Calculated properties

HSEsol gives BaAlIn$_3$ in I4mm an electronic density of states near the Fermi level (within about 0.2 eV) of 0.211 states/eV per atom.
optB88-vdW predicts that ZrAgAl$_2$ in P4/mmm has a formation enthalpy of -0.37 eV/atom.
DFT (PBEsol) predicts that InAl$_2$ in C2/m has a mean bond length between the Al site and its 13 nearest neighbours of 3.072 Å.
DFT (PBEsol) gives PbSn$_2$ZnSe$_4$ in Cm a B$_0$ of 32 GPa.
r2SCAN meta-GGA predicts that Ba$_3$Mg$_2$Cu$_2$P$_4$ in P$\bar{3}$m1 has a softest optical mode frequency at q = 0 (negative if unstable) of 52.35 cm-1.
HISS gives Ti$_2$VSi$_3$ in Amm2 (under an applied pressure of 4 GPa) a calculated band gap of 0.00 eV.
HSE06 hybrid DFT predicts that KCdP in P63/mmc has a calculated direct band gap of 1.024 eV.
r2SCAN meta-GGA gives MnCo5Ni2 in I4/mmm an electronic density of states near the Fermi level (within about 0.2 eV) of 0.561 states/eV per atom, a spin polarisation near the Fermi level of -51.09 % and a largest atomic spin magnetic moment of 3.471 Bohr magnetons.